First-principles data

## LiMg2AlO4 (Cmmm, orthorhombic)
DFT (r2SCAN) results
electronic part of the relative permittivity at the r²SCAN level: 2.94

## epsilon-bismuth trioxide
DFT (r2SCAN) results
electronic part of the relative permittivity at the r²SCAN level: 5.39

## Rb3Ca2VMo2O12 (C2/c, monoclinic)
DFT (r2SCAN) results
electronic part of the relative permittivity at the r²SCAN level: 2.92

## baddeleyite-type NbON (P21/c)
DFT (r2SCAN) results
electronic part of the relative permittivity at the r²SCAN level: 9.39

## NaLiV2Mo2O12 (P1, triclinic)
DFT (r2SCAN) results
electronic part of the relative permittivity at the r²SCAN level: 5.41

## BeB4S7 (C2, monoclinic)
DFT (r2SCAN) results
electronic part of the relative permittivity at the r²SCAN level: 6.47

## sulvanite-type copper tantalum telluride
DFT (r2SCAN) results
electronic part of the relative permittivity at the r²SCAN level: 8.87

## barium disilicate (Pnma, orthorhombic)
DFT (r2SCAN) results
electronic part of the relative permittivity at the r²SCAN level: 2.65

## InGaSe3 (Cc)
DFT (r2SCAN) results
electronic part of the relative permittivity at the r²SCAN level: 7.10

## ZrTiNb2O6N2 (P-1, triclinic)
DFT (r2SCAN) results
electronic part of the relative permittivity at the r²SCAN level: 7.33

## sodium antimonite (Cc, monoclinic)
DFT (r2SCAN) results
electronic part of the relative permittivity at the r²SCAN level: 4.33

## spinel MgGa2O4 (Fd-3m)
DFT (r2SCAN) results
electronic part of the relative permittivity at the r²SCAN level: 3.43

## AuGaO2 (R-3m)
DFT (r2SCAN) results
electronic part of the relative permittivity at the r²SCAN level: 7.34

## Na4Zn3V3O12Cl (R3c, rhombohedral)
DFT (r2SCAN) results
electronic part of the relative permittivity at the r²SCAN level: 3.03

## Ga2GeSbAs (Imm2)
DFT (r2SCAN) results
electronic part of the relative permittivity at the r²SCAN level: 15.02

## B2S3 (Imm2)
DFT (r2SCAN) results
electronic part of the relative permittivity at the r²SCAN level: 6.61